DFT results

an N dangling bond (backed by two Si) near the interface of Si3N4 on the polar faces of Al0.25Ga0.75N (3.3 Å into the amorphous Si3N4 from interface 1, the metal face, (0001), of Al0.25Ga0.75N against Si3N4, total charge 0, reaction: N• + H2 → N-H + H) was studied in r2SCAN (remark: one path at one site in one model; only H's modes are counted; not checked against measurements), where its zero-point correction to the forward barrier (with hydrogen) equals -0.112 eV, its zero-point correction to the forward barrier (with deuterium) equals -0.080 eV, its zero-point correction to the reverse barrier (with hydrogen) equals -0.086 eV, its zero-point correction to the reverse barrier (with deuterium) equals -0.061 eV, its zero-point correction to the reaction energy (with hydrogen) equals -0.027 eV and its zero-point correction to the reaction energy (with deuterium) equals -0.019 eV.
Within r2SCAN, regular O atom near the a-HfO2/a-In2O3 interface (2.0 Å into the amorphous HfO2 from interface 1, total charge +1, reaction: O-H → H on another O, sought towards the channel's middle) (remark: one path at one site in one model; only H's modes are counted; not checked against measurements) is found to have a zero-point correction to the forward barrier (with hydrogen) of -0.140 eV, a zero-point correction to the forward barrier (with deuterium) of -0.099 eV, a zero-point correction to the reverse barrier (with hydrogen) of -0.125 eV, a zero-point correction to the reverse barrier (with deuterium) of -0.088 eV, a zero-point correction to the reaction energy (with hydrogen) of -0.016 eV and a zero-point correction to the reaction energy (with deuterium) of -0.011 eV.